Computed values

Formula; Space group; System; Theory; Remark; Result
HfZr4C4N; I4/mmm, #139; -; HSE06 hybrid DFT; -; density of states N(E) averaged over approximately EF ± 0.2 eV 0.119 states/eV per atom
PtZn; Pmmn; -; PBEsol+SOC; -; density of states N(E) averaged over approximately EF ± 0.2 eV 0.344 states/eV per atom
hcp elemental cadmium; -; at 1.5 gigapascals; r2SCAN meta-GGA; -; density of states N(E) averaged over approximately EF ± 0.2 eV 0.253 states/eV per atom
Au3Cu; Pm-3m, #221; ε_biax = +2% in the (110) plane; r2SCAN+D3(BJ); doubtful; "density of states N(E) averaged over approximately EF ± 0.2 eV 0.315 states/eV per atom; ⟨vF⟩ 9.204 10⁵ m/s"